First-principles data

Task: estimate the GGA-PBEsol result for a sheet of PbBr2.
Answer: electron effective mass 0.32 m_0

Task: estimate the CHGNet 0.3.0 (machine-learned potential) result for ordered ZnS0.5Se0.5 (space group #115).
Answer: compression modulus 38 GPa